Relaxed structures from a DFT study of randomly placed Ag atoms on Al sites in NiAl (Pm-3m); 6.1 per 100 lattice sites, or 12% of the Al sites

They can include metastable forms, forms that only their symmetry keeps from distorting, and reference structures, such as a clean host or a free molecule. Many lattices were held, and may come from another functional. Learned potentials proposed many of the starting structures, and made any amorphous part.

A periodic cell (13 Ag, 93 Al and 106 Ni atoms), relaxed in PBEsol with the lattice free:
212
Lattice="-0.0039 -11.5105 5.7629 2.8727 -5.7515 -11.5205 14.3522 2.8795 2.8755" pbc="T T T"
Ag 4.275 -7.206 -10.058
Al 10.05 -4.36 -10.028
Ni 11.529 -5.798 -8.656
Ni 2.785 -8.699 -8.553
Ni 5.803 -5.751 -8.562
Ni 8.59 -5.805 -8.624
Ni 5.733 -8.634 -8.471
Ni 2.804 -5.802 -8.478
Ag 4.31 -12.924 -7.156
Al 10.099 -10.069 -7.156
Al 7.195 -10.007 -7.166
Al 4.256 -7.225 -7.198
Al 7.185 -7.195 -7.155
Al 10.102 -7.215 -7.202
Al 12.944 -7.209 -7.22
Al 4.244 -4.359 -7.2
Al 10.105 -4.364 -7.229
Al 12.934 -4.343 -7.225
Al 15.827 -4.294 -7.213
Al 4.252 -10.089 -7.145
Al 7.186 -4.34 -7.145
Ni 5.599 -2.904 -5.915
Ni 8.768 -2.891 -5.899
Ni 14.374 -8.618 -5.777
Ni 5.628 -5.844 -5.803
Ni 8.726 -5.831 -5.824
Ni 11.524 -5.778 -5.796
Ni 14.362 -5.759 -5.788
Ni 2.841 -2.86 -5.754
Ni 11.516 -2.893 -5.797
Ni 5.711 -14.588 -5.727
Ni 2.877 -14.42 -5.726
Ni 11.556 -11.44 -5.668
Ni 5.759 -11.329 -5.716
Ni 8.623 -11.335 -5.711
Ni 2.822 -8.646 -5.713
Ni 5.714 -8.593 -5.719
Ni 8.649 -8.592 -5.715
Ni 11.529 -8.63 -5.744
Ni 2.822 -5.757 -5.744
Ni 14.297 -2.993 -5.699
Ni 2.789 -11.461 -5.632
Al 4.361 -12.953 -4.351
Ag 7.161 -4.341 -4.373
Al 10.054 -4.345 -4.366
Al 15.751 -1.419 -4.353
Al 4.235 -15.936 -4.297
Al 7.175 -15.86 -4.275
Ag 7.159 -12.986 -4.32
Al 10.001 -12.943 -4.34
Al 12.939 -12.944 -4.305
Al 4.28 -10.04 -4.29
Al 7.185 -10.033 -4.286
Al 12.948 -10.032 -4.312
Al 15.823 -10.037 -4.301
Al 4.257 -7.191 -4.307
Al 10.097 -7.178 -4.322
Al 12.963 -7.171 -4.337
Al 15.768 -7.21 -4.292
Al 7.17 -7.106 -4.327
Al 12.919 -4.358 -4.324
Al 15.748 -4.351 -4.278
Al 1.414 -4.298 -4.344
Al 4.313 -4.311 -4.336
Al 10.033 -1.458 -4.322
Al 12.939 -1.468 -4.34
Al 10.089 -10.027 -4.243
Ni 8.559 -8.515 -2.95
Ni 11.528 -2.96 -2.962
Ni 14.291 -14.489 -2.948
Ni 11.515 -14.394 -2.879
Ni 2.907 -14.338 -2.859
Ni 11.555 -11.577 -2.913
Ni 2.853 -11.521 -2.882
Ni 8.638 -11.495 -2.873
Ni 5.697 -11.415 -2.85
Ni 14.301 -11.409 -2.912
Ni 2.841 -8.617 -2.871
Ni 5.737 -8.584 -2.897
Ni 11.595 -8.512 -2.94
Ni 2.839 -5.728 -2.912
Ni 11.506 -5.747 -2.875
Ni 8.708 -2.978 -2.879
Ni 2.851 -2.852 -2.928
Ni 14.334 -2.871 -2.88
Ni 5.651 -14.514 -2.846
Ni 8.685 -14.469 -2.816
Ni 14.363 -8.629 -2.849
Ni 5.631 -5.796 -2.834
Ni 8.726 -5.786 -2.831
Ni 14.343 -5.769 -2.844
Ni 5.624 -2.895 -2.8
Al 7.164 -12.975 -1.476
Al 4.297 -12.939 -1.488
Al 10.094 -12.916 -1.471
Al 4.284 -10.033 -1.47
Al 7.234 -10.042 -1.467
Al 1.399 -7.165 -1.472
Al 7.186 -7.171 -1.47
Al 1.397 -4.301 -1.497
Al 7.189 -4.314 -1.527
Al 1.418 -1.429 -1.465
Al 4.315 -1.434 -1.452
Al 7.241 -1.432 -1.529
Al 12.862 -1.44 -1.473
Al 12.985 -12.964 -1.443
Ag 15.734 -12.987 -1.42
Al 1.418 -10.075 -1.393
Al 15.773 -10.109 -1.419
Ag 10.102 -9.984 -1.436
Al 12.866 -10.038 -1.428
Al 4.286 -7.164 -1.409
Al 10.066 -7.214 -1.427
Al 12.935 -7.166 -1.42
Al 15.761 -7.183 -1.393
Al 4.275 -4.319 -1.412
Al 10.078 -4.287 -1.422
Al 12.923 -4.317 -1.443
Al 15.761 -4.309 -1.435
Ag 10.072 -1.408 -1.44
Ni 2.82 -2.856 -0.163
Ni 2.929 -11.556 -0.063
Ni 8.627 -11.535 -0.051
Ni 5.687 -11.438 -0.117
Ni 5.791 -8.675 -0.076
Ni 2.851 -8.584 -0.134
Ni 2.717 -5.731 -0.093
Ni 5.864 -5.733 -0.13
Ni 5.829 -2.794 -0.108
Ni 14.338 0.011 -0.059
Ni 11.544 -11.59 0.028
Ni 14.282 -11.415 0.049
Ni 14.353 -8.619 0.019
Ni 8.601 -5.733 -0.009
Ni 11.477 -5.73 -0.004
Ni 14.354 -5.748 0.017
Ni 8.545 -2.939 0.033
Ni 14.335 -2.86 -0.048
Ni 5.759 -0.053 0.023
Ni 2.914 -0.005 -0.045
Ni 8.522 -8.531 0.053
Ni 11.558 -8.49 0.073
Ni 11.549 -2.95 0.064
Ni 8.494 -0.03 0.108
Ni 11.606 -0.028 0.101
Ag 7.133 -13.029 1.382
Al 1.424 -12.891 1.431
Al 4.351 -12.943 1.409
Al 7.141 -10.107 1.378
Al 15.779 -10.063 1.441
Ag 1.438 -10.046 1.447
Al 4.268 -10.035 1.402
Al 10.067 -10.047 1.376
Al 12.901 -10.037 1.425
Al 10.033 -7.155 1.431
Ag 4.317 -7.136 1.439
Ag 4.31 -4.27 1.386
Al 7.123 -4.306 1.439
Al 10.045 -4.312 1.436
Al 1.467 -4.247 1.448
Al 4.261 -1.508 1.442
Al 10.053 -1.463 1.388
Al 12.936 -1.47 1.437
Al 10.059 1.392 1.39
Al 12.915 1.428 1.427
Al 1.487 -7.208 1.51
Al 7.096 -7.16 1.485
Al 12.939 -7.138 1.462
Al 12.918 -4.308 1.45
Al 7.164 -1.473 1.463
Ni 11.558 -11.514 2.726
Ni 8.59 -8.645 2.713
Ni 8.565 -11.439 2.753
Ni 14.284 -8.688 2.849
Ni 11.513 -8.537 2.823
Ni 8.65 -5.696 2.828
Ni 14.312 -5.647 2.844
Ni 14.298 -0.057 2.809
Ni 2.947 -11.566 2.897
Ni 5.715 -11.461 2.904
Ni 14.341 -11.497 2.879
Ni 5.729 -8.766 2.905
Ni 11.458 -5.756 2.909
Ni 8.623 -2.896 2.876
Ni 11.477 -2.877 2.872
Ni 14.37 -2.86 2.903
Ni 11.498 -0.013 2.862
Ni 2.996 -8.684 3
Ni 2.849 -5.632 2.971
Ni 5.766 -5.643 2.994
Ni 5.797 -2.825 2.969
Al 1.419 -10.061 4.255
Al 7.244 -10.064 4.326
Ag 10.056 -10.078 4.326
Al 12.843 -10.07 4.303
Al 9.985 -7.235 4.327
Al 12.94 -7.179 4.313
Al 10.057 -4.317 4.327
Al 12.901 -4.292 4.313
Al 12.912 -1.426 4.299
Al 4.331 -10.129 4.355
Al 4.327 -7.185 4.401
Ag 7.192 -7.21 4.365
Ni 14.314 -2.805 5.685
Ni 5.761 -8.817 5.799
Ni 14.268 -8.681 5.787
Ni 11.522 -8.547 5.804
Ni 11.479 -5.753 5.759
Ni 14.214 -5.716 5.759
Ni 8.603 -8.649 5.932
Al 12.889 -7.168 7.245
Ni 14.343 -8.631 8.488

A periodic cell (13 Ag, 93 Al and 106 Ni atoms), relaxed in PBEsol with the lattice free:
212
Lattice="-2.8839 5.7777 -11.4707 2.8846 -11.5524 -5.7341 -14.4036 -2.8829 -0.0009" pbc="T T T"
Al -4.271 -7.206 -15.756
Al -7.229 -4.359 -15.821
Al -1.383 -4.364 -15.775
Al -4.282 -4.284 -15.838
Al -12.988 -7.211 -15.665
Al -10.151 -7.211 -15.703
Al -7.218 -7.244 -15.63
Ni -0.032 -5.871 -14.358
Ni -14.458 -5.661 -14.389
Ni -8.783 -5.672 -14.35
Ni -5.642 -5.684 -14.389
Ni -11.507 -5.627 -14.362
Ni -5.854 -2.979 -14.371
Ni -11.647 -2.881 -14.422
Ni -8.563 -2.907 -14.406
Ni -11.491 -8.758 -14.343
Ni -8.826 -8.655 -14.274
Ni -2.844 -5.751 -14.319
Ni -2.726 -3.021 -14.336
Ni -14.423 -2.854 -14.346
Al -10.102 -10.162 -12.897
Al -12.99 -10.105 -12.883
Ag -12.969 -7.195 -12.884
Ag -7.21 -7.174 -12.905
Al -4.325 -7.185 -12.88
Al -1.448 -7.229 -12.871
Al -13.019 -4.293 -12.914
Al -7.187 -4.345 -12.925
Al -4.283 -4.262 -12.91
Al -1.343 -4.342 -12.879
Al -10.114 -4.169 -12.926
Al -15.828 -1.412 -12.886
Al -12.968 -1.386 -12.922
Ag -10.094 -1.427 -12.922
Al -7.165 -1.402 -12.917
Ag -4.297 -1.435 -12.928
Al -1.492 -1.42 -12.896
Al -4.327 1.391 -12.876
Ag -7.209 1.494 -12.854
Al -10.14 -7.175 -12.838
Al -10.12 1.403 -12.824
Ni -11.532 -8.829 -11.47
Ni -8.651 -8.813 -11.492
Ni -2.858 -5.761 -11.473
Ni -8.695 -5.562 -11.523
Ni -11.544 -5.543 -11.502
Ni -14.441 -2.861 -11.457
Ni -17.245 2.868 -11.456
Ni -2.856 2.877 -11.454
Ni -5.721 -8.726 -11.441
Ni -2.876 -8.68 -11.446
Ni -0.016 -8.696 -11.434
Ni -0.038 -5.861 -11.385
Ni -14.458 -5.67 -11.397
Ni -5.67 -5.677 -11.439
Ni -2.787 -2.952 -11.405
Ni -11.634 -2.87 -11.403
Ni -8.556 -2.884 -11.417
Ni -5.785 -2.929 -11.415
Ni -14.469 -0.065 -11.379
Ni -11.626 -0.089 -11.359
Ni -8.544 -0.108 -11.362
Ni -2.837 0.077 -11.387
Ni -14.495 2.958 -11.371
Ni -11.548 3.015 -11.426
Ni -8.686 3.047 -11.45
Ni -5.659 2.951 -11.405
Ni -5.751 -0.001 -11.31
Al -12.909 -7.202 -10.1
Ag -10.118 -7.165 -10.09
Al -7.272 -7.17 -10.149
Al -4.319 -7.191 -10.069
Al -4.29 -1.461 -10.05
Al -12.963 1.439 -10.052
Al -12.952 -10.139 -10.03
Al -10.074 -10.115 -10.034
Al -7.197 -10.135 -10.016
Al -4.338 -10.112 -9.995
Al -1.434 -7.237 -10.021
Al -1.407 -4.352 -10.017
Al -13.001 -4.286 -10.013
Al -10.095 -4.296 -10.024
Al -7.19 -4.321 -10.028
Al -4.285 -4.331 -10.018
Al -13.019 -1.46 -9.985
Al -7.156 -1.474 -9.98
Al -10.087 -1.429 -10.036
Al -1.455 -1.423 -10.005
Al -15.849 1.425 -10.012
Al -1.463 1.445 -9.981
Ag -10.087 1.453 -9.988
Al -7.215 1.466 -10.042
Al -4.316 1.455 -9.992
Al -4.295 4.319 -10.007
Ni -5.821 -8.518 -8.753
Ni -8.695 -11.638 -8.68
Ni -8.626 -8.646 -8.65
Ni -2.886 -8.566 -8.69
Ni -11.49 -11.566 -8.602
Ni -11.544 -8.732 -8.586
Ni 0.07 -8.646 -8.642
Ni -14.388 -5.771 -8.626
Ni -5.781 -5.782 -8.627
Ni -2.859 -5.809 -8.584
Ni 0.038 -5.793 -8.615
Ni -11.603 -5.672 -8.566
Ni -8.586 -5.707 -8.569
Ni -14.439 -2.875 -8.566
Ni -11.53 -2.87 -8.585
Ni -8.657 -2.881 -8.596
Ni -5.714 -2.905 -8.587
Ni -2.866 -2.901 -8.598
Ni -14.437 -0.014 -8.574
Ni -5.724 -0.019 -8.568
Ni -2.898 -0.005 -8.571
Ni -8.477 2.906 -8.569
Ni -5.753 2.903 -8.57
Ni -2.899 2.89 -8.554
Ni -11.596 -0.084 -8.54
Ni -8.568 -0.073 -8.533
Al -10.094 -7.191 -7.259
Al -10.087 -13.012 -7.166
Al -12.92 -10.126 -7.19
Al -10.016 -10.118 -7.187
Ag -7.186 -10.146 -7.156
Ag -4.39 -10.121 -7.183
Ag -1.462 -10.143 -7.172
Al 1.462 -10.143 -7.178
Al -12.935 -7.201 -7.227
Al -7.211 -7.236 -7.184
Al -4.345 -7.244 -7.201
Al -4.314 -4.358 -7.192
Al -1.403 -4.368 -7.21
Al -12.99 -4.306 -7.17
Al -10.093 -4.321 -7.182
Al -7.206 -4.343 -7.193
Al -12.987 -1.458 -7.151
Al -7.18 -1.466 -7.165
Al -1.443 -1.457 -7.175
Al -10.082 -1.446 -7.175
Al -7.185 1.439 -7.161
Al -10.074 1.47 -7.23
Al -1.452 1.452 -7.156
Al -1.411 -7.276 -7.131
Al -4.303 -1.465 -7.113
Al -4.327 1.444 -7.144
Ni 0.11 -5.727 -5.854
Ni 0.179 -8.699 -5.762
Ni -11.497 -8.648 -5.806
Ni -8.669 -5.767 -5.772
Ni -5.762 -5.765 -5.753
Ni -11.537 -5.749 -5.782
Ni -2.921 -5.744 -5.807
Ni -5.821 -2.985 -5.827
Ni -2.779 -2.999 -5.823
Ni -11.528 -2.891 -5.756
Ni -8.657 -2.908 -5.77
Ni 0.004 -2.9 -5.778
Ni -11.507 -0.01 -5.765
Ni -8.649 -0.003 -5.766
Ni -5.803 0.054 -5.774
Ni -2.822 0.063 -5.78
Ni -11.496 -11.557 -5.741
Ni -8.739 -11.63 -5.658
Ni 0.097 -11.626 -5.698
Ni -8.717 -8.565 -5.73
Ni -2.969 -8.597 -5.702
Ni -14.42 -2.889 -5.749
Ni -14.421 -0.02 -5.737
Ni -5.793 -11.689 -5.571
Ni -2.89 -11.661 -5.616
Ni -5.772 -8.508 -5.642
Al -7.231 -10.054 -4.37
Al -12.945 -7.206 -4.367
Al -7.179 -1.485 -4.373
Al -10.113 -10.077 -4.338
Al -10.119 -7.185 -4.346
Al -7.22 -7.194 -4.275
Al -4.286 -7.171 -4.299
Ag -1.357 -7.215 -4.298
Al 1.422 -7.188 -4.321
Al -1.388 -4.39 -4.343
Al -12.979 -4.334 -4.331
Al -10.11 -4.314 -4.297
Al -7.22 -4.329 -4.336
Al -4.323 -4.249 -4.297
Al -12.988 -1.451 -4.34
Al -10.098 -1.478 -4.347
Ag -4.29 -1.516 -4.331
Al -1.44 -1.475 -4.342
Al -1.425 1.427 -4.293
Al -4.321 1.38 -4.241
Ni -11.59 -5.819 -2.958
Ni -8.66 -5.739 -3.006
Ni -5.752 -5.719 -2.981
Ni -2.931 -5.685 -2.963
Ni -8.66 -0.152 -3.018
Ni 0.136 -5.634 -2.865
Ni -14.384 -2.918 -2.872
Ni -8.606 -2.858 -2.921
Ni -2.684 -2.923 -2.863
Ni 0.032 -2.9 -2.878
Ni -11.603 -2.832 -2.948
Ni -5.853 -0.098 -2.936
Ni -2.73 -0.058 -2.864
Ni -5.937 -2.891 -2.823
Al -4.302 -1.458 -1.473
Al -12.907 -4.339 -1.428
Ag -10.121 -4.318 -1.419
Al -1.375 -1.47 -1.42
Al -10.114 -1.448 -1.433
Al -7.256 -1.391 -1.41

A periodic cell (13 Ag, 93 Al and 106 Ni atoms), relaxed in PBEsol with the lattice free:
212
Lattice="0.0002 -5.7253 11.5761 -8.6062 8.5887 5.7882 -11.481 -8.5931 -2.8968" pbc="T T T"
Al -9.921 -7.146 -1.521
Al -12.873 -7.071 -1.444
Ni -11.343 -8.531 -0.157
Ni -14.435 -5.665 -0.08
Ni -11.332 -5.726 -0.043
Ni -8.667 -5.66 0.075
Ni -8.683 -2.911 0.11
Ni -5.858 -2.933 0.223
Al -12.906 -4.335 1.407
Al -4.303 -4.306 1.444
Al -12.905 -1.449 1.437
Al -7.237 -1.406 1.436
Al -4.32 -1.431 1.433
Al -4.334 1.467 1.449
Ag -12.924 -7.154 1.458
Al -10.102 -7.158 1.475
Al -15.794 -4.342 1.467
Al -10.073 -4.283 1.502
Al -7.254 -4.31 1.531
Al -10.062 -1.389 1.492
Al -1.395 -1.426 1.48
Ni -2.863 0.051 2.668
Ni -2.857 -2.951 2.778
Ni -14.301 -0.067 2.82
Ni -5.85 0.016 2.781
Ni -5.791 2.95 2.817
Ni -8.638 -8.588 2.891
Ni -8.658 -5.736 2.927
Ni -5.768 -5.715 2.923
Ni -17.196 -2.878 2.914
Ni -14.334 -2.871 2.899
Ni -5.817 -2.895 2.868
Ni -11.496 -2.84 2.915
Ni -8.642 -2.815 2.939
Ni -17.161 -0.181 2.896
Ni -11.511 0.023 2.928
Ni -8.628 0.031 2.924
Ni -11.387 -8.596 3.046
Ni -14.331 -5.601 3.029
Ni -11.448 -5.647 2.986
Ni -8.558 2.822 3.014
Al -7.198 -7.162 4.319
Al -12.905 -7.142 4.347
Al -7.217 -4.284 4.335
Al -4.32 -4.215 4.35
Al -18.62 -1.459 4.336
Al -7.163 -1.391 4.335
Ag -4.269 -1.401 4.332
Ag -1.394 -1.379 4.299
Al -10.092 4.276 4.322
Al -12.883 -10.05 4.357
Al -10.021 -10.047 4.35
Al -10.046 -7.146 4.365
Al -15.78 -4.259 4.386
Al -10.052 -4.26 4.367
Al -12.907 -4.247 4.385
Al -15.752 -1.408 4.383
Al -12.923 -1.413 4.366
Al -10.065 -1.4 4.366
Ag -15.769 1.431 4.352
Al -10.054 1.425 4.369
Al -7.108 1.435 4.373
Ag -4.308 1.419 4.385
Al -13 1.469 4.375
Ag -12.978 4.279 4.388
Al -7.151 4.293 4.375
Ni -8.591 -8.595 5.745
Ni -5.803 -5.754 5.693
Ni -11.518 -11.437 5.751
Ni -14.352 -8.621 5.791
Ni -11.466 -8.605 5.792
Ni -14.345 -5.714 5.794
Ni -11.487 -5.715 5.787
Ni -8.618 -5.724 5.766
Ni -17.212 -2.854 5.828
Ni -2.737 -2.91 5.826
Ni -14.355 -2.834 5.823
Ni -11.476 -2.835 5.813
Ni -8.629 -2.839 5.784
Ni -5.884 -2.845 5.759
Ni -11.494 0.015 5.822
Ni -8.611 0.009 5.807
Ni -8.6 2.853 5.796
Ni -8.603 5.72 5.785
Ni -8.612 8.552 5.84
Ni -17.281 -0.059 5.876
Ni -14.299 -0.044 5.9
Ni -5.838 -0.025 5.928
Ni -11.424 2.792 5.865
Ni -5.782 2.939 5.893
Ni -11.361 5.718 5.886
Ni -2.853 -0.039 6.028
Ni -14.405 2.862 5.996
Al -10.018 -10.071 7.174
Al -15.801 -7.158 7.194
Al -12.906 -7.166 7.204
Al -10.023 -7.152 7.18
Al -7.19 -7.156 7.201
Al -4.253 -7.084 7.215
Al -1.447 -4.377 7.245
Al -15.778 -4.305 7.244
Al -12.91 -4.3 7.236
Al -10.057 -4.284 7.214
Al -7.173 -4.284 7.204
Ag -4.292 -4.297 7.228
Al -4.312 -1.522 7.23
Al -15.83 1.415 7.242
Al -4.304 1.441 7.229
Al -10.005 4.268 7.23
Al -7.159 4.297 7.248
Al -12.892 -10.015 7.277
Al -18.717 -1.439 7.254
Al -15.797 -1.441 7.265
Al -12.906 -1.438 7.271
Al -10.052 -1.423 7.251
Al -7.216 -1.444 7.263
Al -12.914 1.434 7.278
Al -10.033 1.425 7.265
Al -7.183 1.436 7.264
Ni -5.749 -8.606 8.465
Ni -14.432 -8.537 8.55
Ni -8.638 -8.645 8.566
Ni -11.366 -8.53 8.564
Ni -8.654 -5.688 8.574
Ni -5.835 -5.715 8.603
Ni -8.52 5.666 8.609
Ni -11.405 -11.443 8.676
Ni -8.552 -11.283 8.682
Ni -14.336 -5.761 8.653
Ni -11.46 -5.764 8.654
Ni -17.225 -5.747 8.674
Ni -17.223 -2.882 8.688
Ni -14.351 -2.896 8.683
Ni -11.475 -2.878 8.678
Ni -8.635 -2.881 8.676
Ni -5.813 -2.848 8.737
Ni -14.37 0.001 8.688
Ni -11.47 0.003 8.698
Ni -8.635 0.003 8.692
Ni -5.728 -0.028 8.659
Ni -11.465 2.884 8.685
Ni -8.588 2.865 8.685
Ni -5.72 2.864 8.692
Ni -2.783 -5.697 8.814
Ni -20.028 -2.945 8.767
Ni -2.784 -2.849 8.768
Ag -12.895 -9.955 10.089
Al -10.044 -9.972 10.119
Al -7.127 -9.993 10.143
Al -15.773 -7.204 10.086
Al -12.899 -7.232 10.098
Al -9.982 -7.162 10.113
Al -12.922 -4.354 10.089
Al -7.199 -4.366 10.111
Al -15.768 -4.341 10.101
Al -10.058 -4.319 10.097
Al -4.333 -4.345 10.101
Al -12.938 -1.455 10.096
Al -7.173 -1.453 10.091
Al -4.316 -1.455 10.101
Al -15.76 -1.429 10.093
Al -10.025 1.431 10.145
Al -7.145 1.434 10.094
Al -12.933 1.455 10.084
Al -9.998 4.349 10.093
Al -7.143 4.304 10.125
Ag -7.21 -7.187 10.151
Ag -4.385 -7.169 10.207
Al -18.63 -4.332 10.18
Al -1.349 -4.283 10.163
Al -10.06 -1.445 10.157
Ni -11.61 0.009 11.442
Ni -8.48 -0.017 11.422
Ni -11.472 2.903 11.383
Ni -17.151 -5.843 11.472
Ni -14.343 -5.789 11.543
Ni -11.476 -5.754 11.538
Ni -14.349 -2.913 11.533
Ni -11.562 -2.947 11.474
Ni -8.563 -2.933 11.462
Ni -5.759 -2.871 11.548
Ni -2.928 -2.914 11.502
Ni -17.112 -2.822 11.465
Ni -14.331 0.03 11.532
Ni -5.751 -0.025 11.545
Ni -8.525 2.926 11.498
Ni -14.413 -8.584 11.645
Ni -2.785 -5.652 11.616
Ni -11.395 -8.519 11.653
Ni -8.707 -5.649 11.654
Ni -5.79 -5.605 11.7
Al -15.76 -1.429 12.938
Al -15.775 -7.203 13.008
Ag -18.546 -4.311 13.009
Al -15.817 -4.335 13.018
Al -12.921 -4.335 12.983
Al -10.069 -4.233 13.029
Al -7.228 -4.245 13.036
Al -12.859 -1.45 12.989
Ag -10.035 -1.444 12.992
Al -7.243 -1.43 13.003
Al -4.29 -1.409 12.97
Ag -10.036 1.403 12.953
Al -7.218 1.401 13.003
Ni -14.36 -2.864 14.279
Ni -5.749 -0.027 14.445
Ni -11.524 -2.984 14.491
Ni -11.52 0.015 14.485
Ni -8.608 2.829 14.503
Ni -8.523 -0.005 14.611
Al -10.052 1.411 15.935
Al -7.144 1.446 15.925
